{"formula": "Au2Sc2Y", "sg": "P4/mbm", "xc": "r²SCAN", "nearest-neighbour bond length d(Sc–Au) [Å]": 2.91, "nearest-neighbour bond length d(Y–Au) [Å]": 3.07}